Relaxed structures from a DFT study of Si on Ga's site at the P core of the perfect 60° dislocation in GaP (F-43m)

They can include metastable forms and reference structures, such as a clean host or a free molecule. Learned potentials proposed many of the starting structures, and made any amorphous part.

The defect in the dipole's cell (Ga287P288Si, charge +1), relaxed in r2SCAN:
576
Lattice="18.2202 -18.9769 -0.8794 21.7806 18.9769 0.4988 0 0 15.4207" pbc="T T T"
P 23.85 -0.414 -0.224
P 22.118 -3.563 0.003
Ga 17.626 -2.761 -0.016
Ga 24.336 -2.757 0.007
P 20.066 -6.72 0.145
Ga 22.285 -5.931 0.126
P 15.474 -3.607 0.066
P 19.852 -16.205 0.191
Ga 15.505 -15.416 0.244
Ga 22.138 -15.407 0.191
P 22.297 -13.035 0.218
Ga 24.57 -12.276 0.237
Ga 17.866 -12.248 0.244
P 17.906 -9.886 0.245
P 24.621 -9.88 0.215
Ga 20.122 -9.087 0.204
P 26.879 -6.65 0.192
Ga 15.644 -5.958 0.201
P 29.166 -3.295 0.176
P 10.699 -0.794 0.248
P 15.651 -13.056 0.301
Ga 26.876 -9.074 0.255
Ga 29.133 -5.759 0.255
Ga 13.528 -9.136 0.357
P 13.479 -6.804 0.359
Si 11.165 -2.987 0.357
P 11.329 -9.902 0.477
Ga 31.623 -2.635 0.469
Ga 9.124 -6.164 0.574
P 38.895 -0.416 0.634
P 6.893 -6.773 0.686
P 9.142 -3.848 0.681
P 32.25 -0.312 0.703
Ga 34.563 0.425 0.664
Ga 4.983 -2.741 0.839
P 35.063 2.759 0.803
Ga 33.12 6.761 0.92
P 5.52 -0.42 1.032
Ga 7.854 0.303 1.047
Ga 1.174 0.427 1.009
Ga 30.906 3.809 0.962
P 30.895 6.105 1.019
P 8.484 2.629 1.109
P 28.748 3.004 1.116
Ga 28.674 9.882 1.119
Ga 10.908 3.326 1.248
P 10.879 5.774 1.217
Ga 26.501 6.809 1.195
P 13.133 9.083 1.235
P 26.467 9.137 1.213
P 24.339 5.953 1.307
Ga 13.127 6.658 1.287
P 19.876 9.081 1.331
Ga 15.389 9.877 1.305
Ga 22.091 9.887 1.305
P 22.149 12.25 1.334
P 15.452 12.269 1.31
Ga 24.364 13.069 1.294
P 15.625 2.731 1.419
Ga 17.842 3.548 1.443
Ga 24.465 3.602 1.365
P 17.695 5.917 1.362
Ga 19.914 6.715 1.357
Ga 17.724 13.036 1.351
P 17.921 15.405 1.411
P 24.539 15.426 1.373
Ga 20.207 16.217 1.418
P 13.875 -0.498 1.522
P 22.316 2.754 1.454
Ga 16.032 0.382 1.602
P 20.527 -0.419 1.681
P 27.161 -0.339 1.703
Ga 22.697 0.408 1.664
P 18.753 -3.569 1.935
Ga 20.944 -2.766 1.901
P 25.572 -3.512 1.978
Ga 14.351 -2.795 1.957
Ga 27.828 -2.656 2.032
Ga 29.072 0.869 1.961
Ga 18.786 -15.402 2.127
Ga 21.192 -12.242 2.147
P 21.242 -9.871 2.134
Ga 23.483 -9.088 2.133
P 16.746 -6.739 2.13
P 23.446 -6.706 2.07
Ga 18.938 -5.929 2.064
Ga 25.684 -5.896 2.095
P 16.541 -16.228 2.16
P 18.952 -13.038 2.165
Ga 14.599 -12.242 2.244
P 27.997 -9.917 2.201
Ga 16.811 -9.094 2.177
P 30.267 -6.616 2.213
P 12.226 -3.69 2.218
P 14.615 -9.9 2.272
Ga 12.36 -6.045 2.279
Ga 10.228 -9.172 2.427
Ga 32.557 -5.885 2.353
P 32.716 -3.497 2.404
P 10.199 -6.862 2.488
Ga 35.065 -2.752 2.465
Ga 5.848 -5.968 2.641
P 35.576 -0.416 2.581
Ga 37.863 0.406 2.571
P 5.954 -3.628 2.727
Ga 8.16 -2.949 2.68
Ga 31.363 0.691 2.673
Ga 34.102 3.641 2.75
P 34.176 5.97 2.828
P 2.21 -0.394 2.93
P 31.899 2.963 2.86
P 8.769 -0.688 2.996
Ga 4.499 0.421 2.963
P 5.009 2.757 2.996
Ga 7.359 3.477 3.033
Ga 29.803 6.833 2.97
P 29.773 9.143 3.026
Ga 27.65 3.761 3.065
P 7.464 5.873 3.051
P 27.608 6.072 3.106
Ga 9.748 6.628 3.125
Ga 12.009 9.925 3.143
P 12.176 2.62 3.21
P 14.305 5.892 3.237
Ga 23.231 6.74 3.238
P 16.521 9.082 3.241
P 23.187 9.095 3.225
Ga 25.381 9.913 3.157
P 25.418 12.256 3.204
Ga 12.636 0.26 3.345
P 25.572 2.805 3.298
Ga 14.415 3.505 3.308
P 21.04 5.925 3.289
Ga 16.545 6.701 3.277
Ga 18.761 9.871 3.259
P 18.827 12.242 3.276
Ga 21.068 13.046 3.271
P 21.266 15.409 3.336
Ga 23.512 16.244 3.316
P 19.003 2.752 3.394
Ga 21.191 3.564 3.367
P 17.195 -0.419 3.576
P 23.85 -0.413 3.632
Ga 19.372 0.399 3.571
Ga 25.981 0.48 3.585
Ga 17.604 -2.761 3.833
P 15.444 -3.6 3.913
P 22.117 -3.562 3.858
Ga 24.335 -2.757 3.862
P 19.854 -16.206 4.046
Ga 22.14 -15.407 4.048
P 20.064 -6.719 4.001
P 26.879 -6.649 4.047
Ga 22.284 -5.931 3.982
P 29.166 -3.294 4.032
Ga 15.505 -15.416 4.1
P 22.298 -13.036 4.074
Ga 24.571 -12.276 4.093
Ga 17.866 -12.247 4.1
P 17.905 -9.884 4.101
P 24.621 -9.879 4.07
Ga 20.122 -9.086 4.059
Ga 26.876 -9.074 4.111
Ga 15.634 -5.949 4.053
Ga 29.133 -5.758 4.111
P 10.666 -0.644 4.12
P 15.651 -13.055 4.158
Ga 13.52 -9.111 4.205
P 13.461 -6.772 4.202
Ga 11.168 -2.907 4.234
P 11.329 -9.897 4.334
Ga 31.623 -2.634 4.325
Ga 9.101 -6.137 4.442
P 6.882 -6.786 4.545
P 38.897 -0.416 4.489
Ga 34.563 0.425 4.52
P 9.096 -3.847 4.558
P 32.25 -0.312 4.559
Ga 4.995 -2.745 4.689
P 35.064 2.76 4.658
Ga 30.906 3.811 4.818
Ga 33.121 6.766 4.775
P 5.524 -0.425 4.889
Ga 7.864 0.309 4.904
Ga 1.176 0.427 4.864
P 30.896 6.107 4.874
P 8.489 2.635 4.965
P 28.749 3.004 4.972
Ga 28.666 9.876 4.976
Ga 10.911 3.328 5.097
P 10.881 5.779 5.072
Ga 13.127 6.663 5.143
Ga 26.498 6.806 5.051
P 13.134 9.087 5.091
P 26.461 9.131 5.069
Ga 24.366 13.068 5.148
Ga 24.463 3.6 5.22
P 17.697 5.919 5.217
P 24.337 5.95 5.162
Ga 19.915 6.716 5.212
P 19.877 9.082 5.186
Ga 15.39 9.879 5.161
Ga 22.092 9.888 5.16
P 22.151 12.25 5.188
P 15.453 12.271 5.165
Ga 17.725 13.037 5.207
P 24.547 15.425 5.223
P 15.626 2.736 5.274
P 22.314 2.753 5.309
Ga 17.842 3.55 5.299
P 17.922 15.406 5.266
Ga 20.208 16.217 5.274
P 13.868 -0.499 5.368
P 20.526 -0.419 5.537
Ga 16.02 0.383 5.458
Ga 22.696 0.407 5.52
P 27.161 -0.339 5.558
P 18.743 -3.568 5.785
P 25.57 -3.512 5.833
Ga 14.346 -2.799 5.834
Ga 20.936 -2.767 5.753
Ga 29.072 0.869 5.817
P 23.445 -6.706 5.925
Ga 18.931 -5.927 5.918
Ga 27.827 -2.656 5.888
P 16.542 -16.228 6.015
Ga 18.787 -15.402 5.982
P 18.952 -13.038 6.021
Ga 21.193 -12.242 6.002
P 21.241 -9.871 5.99
Ga 16.806 -9.089 6.031
Ga 23.483 -9.089 5.988
P 16.739 -6.734 5.983
Ga 25.683 -5.897 5.951
Ga 14.596 -12.233 6.096
P 14.609 -9.889 6.121
P 27.997 -9.915 6.057
P 30.267 -6.615 6.069
P 12.256 -3.707 6.128
Ga 12.367 -6.027 6.155
Ga 32.558 -5.884 6.208
Ga 10.225 -9.162 6.283
P 10.201 -6.856 6.339
P 32.717 -3.496 6.259
Ga 35.066 -2.751 6.32
P 35.577 -0.415 6.436
Ga 37.864 0.406 6.426
Ga 5.842 -5.968 6.497
Ga 8.141 -2.964 6.529
Ga 31.364 0.692 6.528
P 5.934 -3.63 6.595
Ga 34.102 3.643 6.605
P 31.9 2.964 6.715
P 34.175 5.973 6.683
P 2.211 -0.396 6.785
Ga 4.5 0.416 6.816
Ga 29.803 6.834 6.825
P 8.761 -0.701 6.852
P 5.011 2.753 6.851
Ga 7.361 3.479 6.887
Ga 27.65 3.76 6.92
P 7.465 5.875 6.907
P 29.772 9.143 6.881
P 27.608 6.072 6.961
Ga 9.749 6.63 6.979
Ga 12.009 9.927 6.999
Ga 25.378 9.911 7.012
P 12.173 2.619 7.061
P 14.305 5.892 7.092
P 21.039 5.924 7.144
Ga 16.544 6.701 7.132
Ga 23.229 6.739 7.094
P 16.521 9.083 7.096
P 23.185 9.093 7.081
Ga 18.761 9.871 7.114
P 18.828 12.242 7.131
P 25.413 12.253 7.06
Ga 21.068 13.045 7.126
Ga 12.62 0.255 7.183
P 19.002 2.753 7.249
P 25.571 2.804 7.154
Ga 14.411 3.504 7.161
Ga 21.19 3.563 7.223
P 21.269 15.409 7.189
Ga 23.517 16.242 7.168
P 17.193 -0.42 7.429
Ga 19.369 0.4 7.427
Ga 25.981 0.479 7.44
P 23.848 -0.414 7.487
P 22.111 -3.562 7.712
Ga 17.614 -2.761 7.697
Ga 24.331 -2.757 7.717
Ga 22.28 -5.931 7.836
P 15.463 -3.6 7.781
P 19.854 -16.207 7.901
Ga 22.141 -15.41 7.901
P 22.299 -13.038 7.929
Ga 24.571 -12.278 7.949
P 24.621 -9.881 7.926
Ga 20.119 -9.084 7.914
P 20.061 -6.717 7.855
P 26.879 -6.65 7.902
Ga 15.632 -5.947 7.912
P 29.166 -3.295 7.887
Ga 15.504 -15.412 7.954
P 15.649 -13.05 8.01
Ga 17.865 -12.244 7.954
P 17.902 -9.882 7.954
Ga 26.876 -9.075 7.967
Ga 29.133 -5.759 7.966
P 10.66 -0.655 7.975
Ga 13.522 -9.115 8.066
P 13.465 -6.784 8.067
Ga 11.183 -2.921 8.092
P 11.328 -9.897 8.187
Ga 31.623 -2.634 8.18
Ga 9.102 -6.136 8.291
P 38.898 -0.417 8.345
P 6.882 -6.787 8.398
P 9.1 -3.847 8.408
P 32.251 -0.312 8.414
Ga 34.563 0.426 8.375
Ga 4.981 -2.746 8.548
P 35.064 2.76 8.513
Ga 33.119 6.767 8.63
P 5.522 -0.428 8.746
Ga 1.177 0.425 8.72
Ga 30.906 3.81 8.673
P 30.895 6.106 8.729
Ga 7.863 0.306 8.754
P 8.488 2.633 8.82
P 28.749 3.004 8.827
Ga 28.665 9.876 8.83
Ga 10.909 3.326 8.948
P 10.881 5.777 8.927
Ga 26.497 6.805 8.906
P 13.134 9.086 8.946
P 26.46 9.129 8.924
P 24.336 5.949 9.017
Ga 13.127 6.662 8.997
P 19.875 9.081 9.041
Ga 15.39 9.879 9.016
Ga 22.091 9.886 9.016
P 22.148 12.248 9.044
P 15.454 12.271 9.02
Ga 24.362 13.067 9.004
P 15.623 2.733 9.127
Ga 24.463 3.599 9.076
P 17.695 5.917 9.073
Ga 19.913 6.715 9.068
Ga 17.726 13.037 9.062
P 17.924 15.406 9.122
P 24.537 15.423 9.083
Ga 20.211 16.216 9.128
P 13.863 -0.505 9.216
P 22.313 2.752 9.165
Ga 17.839 3.548 9.153
Ga 16.014 0.378 9.31
P 20.524 -0.42 9.392
P 27.16 -0.34 9.413
Ga 22.694 0.406 9.375
P 18.746 -3.568 9.65
Ga 20.938 -2.767 9.613
P 25.57 -3.512 9.687
Ga 14.344 -2.802 9.691
Ga 27.827 -2.657 9.742
Ga 29.072 0.868 9.671
Ga 18.786 -15.402 9.835
P 21.241 -9.871 9.843
Ga 23.482 -9.088 9.842
P 16.74 -6.735 9.841
P 23.445 -6.706 9.779
Ga 18.932 -5.928 9.776
Ga 25.683 -5.897 9.805
P 16.541 -16.227 9.868
P 18.951 -13.038 9.874
Ga 21.192 -12.242 9.856
P 27.997 -9.919 9.913
Ga 16.807 -9.089 9.888
P 30.267 -6.616 9.924
Ga 14.597 -12.236 9.953
P 14.61 -9.893 9.981
Ga 12.366 -6.029 10.012
P 12.253 -3.707 10.011
Ga 10.225 -9.165 10.136
Ga 32.557 -5.885 10.063
P 32.716 -3.497 10.114
P 10.201 -6.859 10.19
Ga 35.066 -2.752 10.175
Ga 5.841 -5.97 10.348
P 35.576 -0.415 10.291
Ga 37.863 0.406 10.28
Ga 8.14 -2.972 10.368
Ga 31.363 0.691 10.383
P 5.932 -3.632 10.45
Ga 34.102 3.642 10.459
P 34.176 5.971 10.536
P 2.212 -0.396 10.643
P 31.899 2.964 10.57
P 8.762 -0.708 10.703
Ga 4.502 0.414 10.672
P 5.009 2.752 10.707
Ga 7.359 3.472 10.742
Ga 29.802 6.832 10.68
P 29.772 9.141 10.735
Ga 27.65 3.76 10.775
P 7.465 5.87 10.764
P 27.608 6.071 10.816
Ga 9.75 6.624 10.835
P 12.171 2.616 10.915
P 14.303 5.889 10.947
Ga 23.228 6.738 10.949
P 23.184 9.092 10.936
Ga 12.008 9.924 10.854
Ga 25.377 9.91 10.867
P 25.412 12.252 10.915
Ga 12.617 0.252 11.025
P 25.571 2.803 11.009
Ga 14.41 3.5 11.015
P 21.037 5.922 11
Ga 16.543 6.699 10.987
P 16.52 9.081 10.952
Ga 18.76 9.87 10.969
P 18.827 12.241 10.987
Ga 21.067 13.045 10.982
P 21.267 15.408 11.047
Ga 23.515 16.242 11.028
P 18.999 2.75 11.105
Ga 21.188 3.561 11.078
P 17.189 -0.424 11.283
P 23.849 -0.414 11.342
Ga 19.366 0.397 11.282
Ga 25.981 0.479 11.295
P 15.446 -3.603 11.648
P 22.118 -3.563 11.567
Ga 17.606 -2.764 11.559
Ga 24.335 -2.757 11.572
P 20.064 -6.719 11.709
Ga 22.283 -5.932 11.691
P 29.165 -3.295 11.741
P 19.852 -16.206 11.756
Ga 15.505 -15.416 11.809
Ga 22.139 -15.407 11.755
P 22.297 -13.036 11.783
Ga 24.57 -12.277 11.802
Ga 17.866 -12.247 11.809
P 17.905 -9.885 11.809
P 24.621 -9.88 11.78
Ga 20.121 -9.086 11.769
Ga 26.876 -9.075 11.821
P 26.879 -6.651 11.757
Ga 15.635 -5.95 11.77
Ga 29.133 -5.759 11.821
P 10.658 -0.645 11.834
P 15.651 -13.056 11.865
Ga 13.522 -9.118 11.925
P 13.465 -6.783 11.926
P 11.329 -9.901 12.039
Ga 11.168 -2.911 11.952
Ga 31.623 -2.635 12.034
Ga 9.101 -6.144 12.139
P 38.895 -0.416 12.199
Ga 34.562 0.425 12.23
P 6.881 -6.789 12.251
P 9.094 -3.853 12.254
P 32.249 -0.312 12.269
Ga 4.989 -2.748 12.406
P 35.063 2.759 12.368
Ga 30.906 3.809 12.528
Ga 33.121 6.762 12.484
P 5.526 -0.43 12.606
Ga 7.873 0.292 12.607
Ga 1.174 0.426 12.574
P 30.895 6.106 12.584
P 8.485 2.622 12.679
P 28.748 3.004 12.682
Ga 28.665 9.873 12.683
Ga 10.904 3.308 12.805
P 10.88 5.766 12.785
Ga 26.497 6.804 12.76
P 13.132 9.082 12.802
P 26.46 9.129 12.778
Ga 24.463 3.6 12.931
P 17.693 5.914 12.928
P 24.336 5.949 12.872
Ga 13.124 6.656 12.852
Ga 19.912 6.713 12.923
P 19.874 9.08 12.897
Ga 15.388 9.876 12.871
Ga 22.09 9.886 12.871
P 22.148 12.248 12.9
P 15.452 12.269 12.876
Ga 17.724 13.036 12.917
Ga 24.363 13.066 12.859
P 24.542 15.423 12.941
P 15.619 2.726 12.983
P 22.314 2.752 13.019
Ga 17.837 3.544 13.009
P 17.921 15.405 12.977
Ga 20.207 16.217 12.984
P 13.856 -0.509 13.075
P 20.526 -0.42 13.246
Ga 16.015 0.372 13.166
Ga 22.696 0.406 13.229
P 27.161 -0.34 13.268
P 18.756 -3.571 13.499
P 25.572 -3.512 13.543
Ga 20.945 -2.767 13.466
Ga 29.072 0.869 13.526
P 23.446 -6.706 13.635
Ga 18.938 -5.931 13.63
Ga 14.341 -2.792 13.567
Ga 27.828 -2.657 13.597
P 16.541 -16.228 13.724
Ga 18.786 -15.402 13.691
P 18.952 -13.038 13.73
Ga 21.192 -12.243 13.711
P 21.242 -9.871 13.699
Ga 16.811 -9.095 13.742
Ga 23.483 -9.088 13.698
P 16.746 -6.741 13.694
Ga 25.684 -5.897 13.661
Ga 14.599 -12.243 13.807
P 14.615 -9.901 13.833
P 27.997 -9.919 13.767
P 30.266 -6.617 13.779
Ga 12.367 -6.067 13.88
Ga 32.557 -5.886 13.918
P 12.222 -3.726 13.901
Ga 10.226 -9.181 13.989
P 10.198 -6.874 14.038
P 32.716 -3.497 13.969
Ga 35.064 -2.752 14.03
P 35.575 -0.416 14.146
Ga 37.863 0.406 14.136
Ga 5.842 -5.976 14.201
Ga 8.141 -2.983 14.21
Ga 31.363 0.691 14.239
P 5.937 -3.637 14.314
Ga 34.102 3.641 14.315
P 31.899 2.963 14.425
P 34.176 5.97 14.392
P 2.208 -0.395 14.497
Ga 4.495 0.421 14.522
Ga 29.802 6.83 14.535
P 8.767 -0.732 14.579
P 5.007 2.756 14.561
Ga 7.357 3.476 14.597
Ga 27.65 3.76 14.631
P 7.463 5.872 14.617
P 29.771 9.14 14.59
P 27.607 6.071 14.671
Ga 9.748 6.625 14.688
Ga 12.008 9.924 14.709
Ga 25.379 9.91 14.722
P 12.156 2.584 14.783
P 14.298 5.876 14.802
Ga 16.539 6.692 14.842
Ga 23.23 6.739 14.804
P 16.518 9.076 14.807
P 23.186 9.093 14.791
Ga 18.759 9.867 14.824
P 18.826 12.239 14.842
P 25.413 12.252 14.771
Ga 21.066 13.044 14.837
Ga 12.652 0.231 14.92
P 25.571 2.804 14.864
Ga 14.403 3.484 14.874
Ga 21.19 3.563 14.933
P 21.039 5.923 14.855
P 21.265 15.408 14.902
Ga 23.511 16.243 14.881
P 19.002 2.751 14.959
P 17.196 -0.423 15.137
Ga 19.373 0.399 15.135
Ga 25.982 0.479 15.15
